DFT results

Compound; Symmetry; System; Functional; Result
BaMg2O8P2; R-3, rhombohedral; -; r2SCAN; r2SCAN-BTE phonon thermal conductivity at 300 K, maximised over all directions 5.86 W m⁻¹ K⁻¹
Mg4ZnSe5; Cmc21; temperature: 300; r2SCAN; "r2SCAN-BTE phonon thermal conductivity at 300 K, maximised over all directions 13.96 W m⁻¹ K⁻¹; isotope-pure κ_ph at T = 300 K, averaged over directions (BTE, r2SCAN) 12.68 W m⁻¹ K⁻¹; τ_4ph⁻¹/τ_tot⁻¹ for heat-carrying modes (r2SCAN-BTE, T = 300 K) 14.6 %; phonon mean-free-path at a normalised accumulated thermal conductivity of 0.5 at 300 K (Peierls–Boltzmann equation, r²SCAN) 122.7 nm; lattice contribution to the thermal conductivity along a at 300 K (Boltzmann transport, r2SCAN functional) 10.33 W m⁻¹ K⁻¹; b-axis κ_l at T = 300 K obtained by solving the BTE with the r²SCAN functional 11.79 W m⁻¹ K⁻¹"
silver zinc gallium selenide (AgZnGaSe3); Cm, monoclinic; -; r2SCAN; r2SCAN-BTE phonon thermal conductivity at 300 K, maximised over all directions 2.68 W m⁻¹ K⁻¹
half-Heusler titanium cobalt antimonide; F-43m, cubic; -; r2SCAN; r2SCAN-BTE phonon thermal conductivity at 300 K, maximised over all directions 24.97 W m⁻¹ K⁻¹
calcium palladium oxide (Ca2Pd3O8); C2/m, monoclinic; temperature: 300; r2SCAN+rVV10; "r2SCAN-BTE phonon thermal conductivity at 300 K, maximised over all directions 21.92 W m⁻¹ K⁻¹; isotope-pure κ_ph at T = 300 K, averaged over directions (BTE, r2SCAN) 18.89 W m⁻¹ K⁻¹; τ_4ph⁻¹/τ_tot⁻¹ for heat-carrying modes (r2SCAN-BTE, T = 300 K) 3.1 %; phonon mean-free-path at a normalised accumulated thermal conductivity of 0.5 at 300 K (Peierls–Boltzmann equation, r²SCAN) 74.5 nm; lattice contribution to the thermal conductivity along a at 300 K (Boltzmann transport, r2SCAN functional) 12.58 W m⁻¹ K⁻¹; b-axis κ_l at T = 300 K obtained by solving the BTE with the r²SCAN functional 21.92 W m⁻¹ K⁻¹"
InS3Si; R-3, rhombohedral; temperature: 300; r2SCAN+rVV10; "r2SCAN-BTE phonon thermal conductivity at 300 K, maximised over all directions 6.61 W m⁻¹ K⁻¹; isotope-pure κ_ph at T = 300 K, averaged over directions (BTE, r2SCAN) 5.18 W m⁻¹ K⁻¹; τ_4ph⁻¹/τ_tot⁻¹ for heat-carrying modes (r2SCAN-BTE, T = 300 K) 6.2 %; phonon mean-free-path at a normalised accumulated thermal conductivity of 0.5 at 300 K (Peierls–Boltzmann equation, r²SCAN) 83.5 nm; lattice contribution to the thermal conductivity along a at 300 K (Boltzmann transport, r2SCAN functional) 6.61 W m⁻¹ K⁻¹; b-axis κ_l at T = 300 K obtained by solving the BTE with the r²SCAN functional 6.61 W m⁻¹ K⁻¹"
silver zinc indium telluride (AgZnInTe3); C2221, orthorhombic; temperature: 300; r2SCAN+rVV10; "r2SCAN-BTE phonon thermal conductivity at 300 K, maximised over all directions 2.33 W m⁻¹ K⁻¹; isotope-pure κ_ph at T = 300 K, averaged over directions (BTE, r2SCAN) 2.09 W m⁻¹ K⁻¹; τ_4ph⁻¹/τ_tot⁻¹ for heat-carrying modes (r2SCAN-BTE, T = 300 K) 25.7 %; phonon mean-free-path at a normalised accumulated thermal conductivity of 0.5 at 300 K (Peierls–Boltzmann equation, r²SCAN) 73.1 nm; lattice contribution to the thermal conductivity along a at 300 K (Boltzmann transport, r2SCAN functional) 1.59 W m⁻¹ K⁻¹; b-axis κ_l at T = 300 K obtained by solving the BTE with the r²SCAN functional 2.30 W m⁻¹ K⁻¹"
zinc indium gallium oxide (Zn2InGaO5); P63/mmc, hexagonal; -; r2SCAN; "r2SCAN-BTE phonon thermal conductivity at 300 K, maximised over all directions 27.35 W m⁻¹ K⁻¹; κ_L(isotopically pure)/κ_L(natural) − 1 (r2SCAN, 300 K) 3.56 %"
barium ruthenium oxide (Ba2RuO5); I4mm, tetragonal; -; r2SCAN; r2SCAN-BTE phonon thermal conductivity at 300 K, maximised over all directions 2.17 W m⁻¹ K⁻¹
chalcopyrite ZnSiAs2; I-42d; -; r2SCAN+rVV10; r2SCAN-BTE phonon thermal conductivity at 300 K, maximised over all directions 23.60 W m⁻¹ K⁻¹
PbSb2O6-type calcium metaantimonate; P-31m, trigonal; -; r2SCAN; r2SCAN-BTE phonon thermal conductivity at 300 K, maximised over all directions 16.66 W m⁻¹ K⁻¹
Cu2MgS4Si; Pmn21, orthorhombic; -; r2SCAN+rVV10; r2SCAN-BTE phonon thermal conductivity at 300 K, maximised over all directions 5.55 W m⁻¹ K⁻¹
rubidium lithium selenide (RbLiSe); P4/nmm, tetragonal; -; r2SCAN+rVV10; "r2SCAN-BTE phonon thermal conductivity at 300 K, maximised over all directions 2.77 W m⁻¹ K⁻¹; κ_L enhancement of the isotopically pure crystal over natural abundance at 300 K in r2SCAN with van der Waals interactions 2.3 %"
bismuth scandium sulfide (BiScS3); R3c, rhombohedral; -; r2SCAN+rVV10; r2SCAN-BTE phonon thermal conductivity at 300 K, maximised over all directions 2.98 W m⁻¹ K⁻¹
radium niobium oxide (Ra5Nb4O15); P-3m1, trigonal; -; r2SCAN; r2SCAN-BTE phonon thermal conductivity at 300 K, maximised over all directions 1.63 W m⁻¹ K⁻¹
SSc2Se2; C2/m, monoclinic; -; r2SCAN; "r2SCAN-BTE phonon thermal conductivity at 300 K, maximised over all directions 4.52 W m⁻¹ K⁻¹; proportion of κ_lat remaining with grain-boundary scattering in 50 nm grains at 300 K (r²SCAN meta-GGA) 57.9 %"
potassium indium telluride (KInTe2); I4/mcm, tetragonal; temperature: 300; r2SCAN+rVV10; "r2SCAN-BTE phonon thermal conductivity at 300 K, maximised over all directions 3.06 W m⁻¹ K⁻¹; isotope-pure κ_ph at T = 300 K, averaged over directions (BTE, r2SCAN) 1.77 W m⁻¹ K⁻¹; τ_4ph⁻¹/τ_tot⁻¹ for heat-carrying modes (r2SCAN-BTE, T = 300 K) 13.1 %; phonon mean-free-path at a normalised accumulated thermal conductivity of 0.5 at 300 K (Peierls–Boltzmann equation, r²SCAN) 22.1 nm; lattice contribution to the thermal conductivity along a at 300 K (Boltzmann transport, r2SCAN functional) 1.10 W m⁻¹ K⁻¹; b-axis κ_l at T = 300 K obtained by solving the BTE with the r²SCAN functional 1.10 W m⁻¹ K⁻¹"
CaHgO2; R-3m; -; r2SCAN; r2SCAN-BTE phonon thermal conductivity at 300 K, maximised over all directions 21.53 W m⁻¹ K⁻¹
In2GaAs3; I-4m2; -; r2SCAN+rVV10; r2SCAN-BTE phonon thermal conductivity at 300 K, maximised over all directions 18.57 W m⁻¹ K⁻¹
scandium gallium oxide (Sc3Ga5O12); Pm, monoclinic; temperature: 300; r2SCAN; "r2SCAN-BTE phonon thermal conductivity at 300 K, maximised over all directions 19.19 W m⁻¹ K⁻¹; isotope-pure κ_ph at T = 300 K, averaged over directions (BTE, r2SCAN) 12.65 W m⁻¹ K⁻¹; τ_4ph⁻¹/τ_tot⁻¹ for heat-carrying modes (r2SCAN-BTE, T = 300 K) 5.4 %; phonon mean-free-path at a normalised accumulated thermal conductivity of 0.5 at 300 K (Peierls–Boltzmann equation, r²SCAN) 55.9 nm; lattice contribution to the thermal conductivity along a at 300 K (Boltzmann transport, r2SCAN functional) 7.91 W m⁻¹ K⁻¹; b-axis κ_l at T = 300 K obtained by solving the BTE with the r²SCAN functional 19.19 W m⁻¹ K⁻¹"
yttrium scandium nitride (YSc2N3); P-3m1, trigonal; -; r2SCAN; r2SCAN-BTE phonon thermal conductivity at 300 K, maximised over all directions 16.41 W m⁻¹ K⁻¹
Mg5Te4S; I-4m2; -; r2SCAN+rVV10; r2SCAN-BTE phonon thermal conductivity at 300 K, maximised over all directions 8.63 W m⁻¹ K⁻¹
TiO2-II; Pbcn; -; r2SCAN; r2SCAN-BTE phonon thermal conductivity at 300 K, maximised over all directions 9.09 W m⁻¹ K⁻¹
Cu2HgS4Si; I-42m, tetragonal; temperature: 300; r2SCAN; "r2SCAN-BTE phonon thermal conductivity at 300 K, maximised over all directions 1.95 W m⁻¹ K⁻¹; isotope-pure κ_ph at T = 300 K, averaged over directions (BTE, r2SCAN) 1.65 W m⁻¹ K⁻¹; τ_4ph⁻¹/τ_tot⁻¹ for heat-carrying modes (r2SCAN-BTE, T = 300 K) 31.4 %; phonon mean-free-path at a normalised accumulated thermal conductivity of 0.5 at 300 K (Peierls–Boltzmann equation, r²SCAN) 55.6 nm; lattice contribution to the thermal conductivity along a at 300 K (Boltzmann transport, r2SCAN functional) 1.95 W m⁻¹ K⁻¹; b-axis κ_l at T = 300 K obtained by solving the BTE with the r²SCAN functional 1.95 W m⁻¹ K⁻¹"
Sr3W2O9; C2/c; -; r2SCAN; r2SCAN-BTE phonon thermal conductivity at 300 K, maximised over all directions 2.04 W m⁻¹ K⁻¹
Cu2S3SeSnZn; Cm, monoclinic; -; r2SCAN; r2SCAN-BTE phonon thermal conductivity at 300 K, maximised over all directions 9.04 W m⁻¹ K⁻¹
BeP4Si2Zn; I-4, tetragonal; -; r2SCAN; r2SCAN-BTE phonon thermal conductivity at 300 K, maximised over all directions 40.56 W m⁻¹ K⁻¹
aluminum bismuth arsenide (Al8BiAs7); F-43m, cubic; -; r2SCAN; "r2SCAN-BTE phonon thermal conductivity at 300 K, maximised over all directions 37.71 W m⁻¹ K⁻¹; κ_L(isotopically pure)/κ_L(natural) − 1 (r2SCAN, 300 K) 0 %"
α-aluminum orthoarsenate; -; -; r2SCAN; r2SCAN-BTE phonon thermal conductivity at 300 K, maximised over all directions 6.76 W m⁻¹ K⁻¹
ordered ZnSn0.5Si0.5P2; I-4, tetragonal; -; r2SCAN; r2SCAN-BTE phonon thermal conductivity at 300 K, maximised over all directions 28.95 W m⁻¹ K⁻¹
beta-K2SO4-type dibarium silicate; -; -; r2SCAN; r2SCAN-BTE phonon thermal conductivity at 300 K, maximised over all directions 1.26 W m⁻¹ K⁻¹
4H-carborundum; -; -; r2SCAN; "r2SCAN-BTE phonon thermal conductivity at 300 K, maximised over all directions 429.60 W m⁻¹ K⁻¹; κ_L(isotopically pure)/κ_L(natural) − 1 (r2SCAN, 300 K) 12.8 %"